Calculated properties

We ran r2SCAN on F trapped at a vacancy in W [Im-3m] (F next to 5 W, including the vacancy's formation, F taken from HF with release of H2) (remark: not checked against measurements) and found that its solution energy (without zero-point energy) is 5.05 eV and its solution energy (with zero-point energy) is 4.98 eV. We ran HSE06-D3(BJ)//r²SCAN+rVV10 on the ligand transfer F* + SiCl2(CH3)2 → Cl* + SiFCl(CH3)2, which hands Cl to a top Al atom (originally bonded to 5 F) on α-AlF3(01-12) (CN = 5 site) (1.92 nm² cell) (remark: r2SCAN+rVV10 missed its lab check on barriers; the ligand ends on another atom) and found that its overall barrier (largest rise from any state to a later one, desorption included) is 0.92 eV. When an interstitial copper atom in VN [P-6m2] is calculated with RPBE on r²SCAN geometries (remark: not checked against measurements), the solution energy (against bulk Cu) is 8.43 eV. When N_O in a-InGaZnO4 (cooling rate 270 K/ps) (at an O site originally bonded to Zn at 1.93 Å, In at 2.06 Å, In at 2.13 Å) is calculated with DD-PBE0 (remark: a learned potential made the glass; not checked against measurements, and a related check on crystals missed; a single hole may be bound too weakly; one site in one model), the transition level below conduction band (0/-1) is 0.27 eV and the transition level above valence band (0/-1) is 3.15 eV. When the reaction Si-N + HF → Si-F + H-N of one molecule with one Si-N bond in a-Si3N4 (at one 1.66 Å bond picked for a low transition state, with the attacked Si bonded to 4 N, and the leaving N to 3 Si at angles of 113° and 121° to the bond) is calculated with r²SCAN on r²SCAN+rVV10 geometries (remark: not checked against measurements; a learned potential made the glass), the energy of the molecule beside the bond before it reacts (relative to the free gas and the empty glass) is -0.42 eV. We ran ωB97M-V/SMD//B3LYP-D4 on the intermediate in the aqueous cleavage of the Si-O bond of Si(CH3)(OH)2-OSiH3 (a cluster model of a low-k organosilicate) by NH2OH (by its O) (3 further explicit waters, etchant at 1 mol/L, associative path; at this point: adduct) and found that its Si-O Wiberg bond order (bond to the leaving group) is 0.56, its intrinsic atomic orbital charge on the central Si is 1.76 e and its intrinsic atomic orbital charge on the leaving O is -1.04 e. When the dissociation of adsorbed CH2CH into adsorbed CH2C and adsorbed H on the Si-terminated (021) surface of C49-TiSi2 (indexed with a < c < b) is calculated with harmonic transition-state theory on r²SCAN+rVV10//rev-vdW-DF2 (remark: the same calculation in rev-vdW-DF2 missed its lab check on barriers), the log10 of the forward rate constant in s⁻¹ (200 °C) is 6.6, the log10 of the forward rate constant in s⁻¹ (300 °C) is 7.7, the log10 of the forward rate constant in s⁻¹ (400 °C) is 8.5 and the log10 of the backward rate constant in s⁻¹ (300 °C, per site at unit coverages) is 8.1. We ran rev-vdW-DF2 on r²SCAN+rVV10 geometries on the reaction Si-Si + HF → Si-F + H-Si of one molecule with one Si-Si bond in Si52N56H16 supercell representing Si-rich amorphous SiN:H with 13 at% H (at one 2.33 Å bond picked as typical, with the attacked Si bonded to 3 N and 1 Si, and the leaving Si to 2 N and 2 Si at angles of 102°, 111° and 134° to the bond) (remark: not checked against measurements; the glass is a bond-switching model) and found that its energy of the molecule beside the bond before it reacts (relative to the free gas and the empty glass) is -0.44 eV. We ran LAK on r²SCAN geometries on an H atom (of a hydroxyl; nearest O at 0.991 and 1.77 Å; its O has In at 2.17 Å (which has 5 O), In at 2.19 Å (6 O)) at interstitial H (charge +1; as a hydroxyl; nearest metals In at 2.4 Å, In at 2.7 Å, In at 2.8 Å, In at 2.9 Å and In at 3.3 Å) in In-Zn-O in the amorphous phase (In:Zn at. ratio 2:1) (remark: such values missed their lab check, which had only other elements; a learned potential made the glass) and found that its quadrupole coupling C_Q of ²H is 0.218 MHz and its field-gradient asymmetry η is 0.10. When a Zn atom (bonded to 4 O; 3.60 Å from the defect) at an O vacancy (charge 0; the missing O was bonded to 1 In and 2 Zn; nearest metals In at 1.2 Å, Zn at 2.3 Å, Zn at 2.4 Å, In at 3.0 Å and Zn at 3.1 Å) in amorphous In-Ga-Zn oxide (In:Ga:Zn = 2:1:3) is calculated with HSE06 on r²SCAN geometries (remark: such values missed their lab check; a learned potential made the glass; includes a lasting rearrangement of the glass), the quadrupole coupling C_Q of ⁶⁷Zn is 20.8 MHz. When the band of the bend of AsH bonded to As and two Ga (the lower in wavenumber of 2 such; 4 modes per cell) on GaAs(100)-(2×2), ending in As dimers with one H each (1.3 nm² cell) is calculated with rev-vdW-DF2 (remark: not checked against measurements), the infrared intensity (per cell, field normal to the surface) is 0.0 km/mol. When initially clean wurtzite-structure ZnO(10-10) after S-for-O substitution at 3.0 nm⁻² (1.34 nm² cell) is calculated with HSE06//r²SCAN+rVV10, the shift of the vacuum level from the unmodified surface (against the potential deep in the slab) is 0.45 eV.